Computed values

## MgZrRuRh (P4/nmm)
HSE06 hybrid DFT results
density of states within about 0.4 eV of the Fermi level: 0.326 states/eV per atom

## InZn6O8 (Fm-3m, cubic)
DFT (PBEsol) results
remark: doubtful: the average over energy may be far from the value at the Fermi level itself, and can even change the other way
density of states within about 0.4 eV of the Fermi level: 0.318 states/eV per atom

## V5Pd7 (C2/m)
BEEF-vdW results
density of states within about 0.4 eV of the Fermi level: 1.018 states/eV per atom

## GaAlNAs (Pmm2, orthorhombic), 44% unlike-species pairs, Pmm2 ordering
SCAN results
density of states within about 0.4 eV of the Fermi level: 0.113 states/eV per atom

## Ti4Zr2NbTaAs4 (Amm2, orthorhombic)
optB88-vdW results
density of states within about 0.4 eV of the Fermi level: 0.690 states/eV per atom

## IrTiSi (Pnma, orthorhombic), at a pressure of 15 GPa
TASK results
density of states within about 0.4 eV of the Fermi level: 0.555 states/eV per atom

## ZrRuFeSn (P42/mmc)
DFT (PBEsol) results
density of states within about 0.4 eV of the Fermi level: 0.387 states/eV per atom
energy relative to the F-43m order: 4.935 meV/atom

## CuFe2Sr3O8 (Pmmm, orthorhombic)
optB88-vdW results
density of states within about 0.4 eV of the Fermi level: 0.275 states/eV per atom
spin polarisation near the Fermi level: -40.45 %
largest spin moment on one atom: 2.838 μB

## AuPd2Sr4 (R-3m, rhombohedral), 100% unlike-species pairs, R-3m ordering
MS-PBEl results
density of states within about 0.4 eV of the Fermi level: 0.553 states/eV per atom

## Pd12Mn3Zr (P4/mmm, tetragonal)
r2SCAN meta-GGA results
density of states within about 0.4 eV of the Fermi level: 0.671 states/eV per atom
spin polarisation near the Fermi level: -14.11 %
largest spin moment on one atom: 4.176 μB

## Ni4PdIrGe4Si2 (I4mm, tetragonal), +2.4% (100) biaxial strain
optB88-vdW results
density of states within about 0.4 eV of the Fermi level: 0.482 states/eV per atom

## Co3Nb (R-3m, rhombohedral)
DFT (PBEsol) results
density of states within about 0.4 eV of the Fermi level: 1.102 states/eV per atom

## Ni8Pt3Fe (P2/m, monoclinic), -1.5% (100) biaxial strain
DFT (PBEsol) results
density of states within about 0.4 eV of the Fermi level: 1.318 states/eV per atom
spin polarisation near the Fermi level: -43.51 %
largest spin moment on one atom: 2.860 μB
energy relative to the unstrained cell: 6.293 meV/atom
mean in-plane stress, positive in tension: -5.684 GPa

## USbBi (P4/nmm, tetragonal), +2.4% (001) biaxial strain
DFT-LDA results
density of states within about 0.4 eV of the Fermi level: 2.417 states/eV per atom
largest spin moment on one atom: 2.002 μB

## spinel Ni3S4
WC results
density of states within about 0.4 eV of the Fermi level: 0.625 states/eV per atom

## SnSc3O2 (P63/mmc, hexagonal), +2.25% shear, axes [0001] and [1-100]
DFT (PBEsol) results
density of states within about 0.4 eV of the Fermi level: 0.489 states/eV per atom
energy relative to the unstrained cell: 1.926 meV/atom
shear stress: 1.936 GPa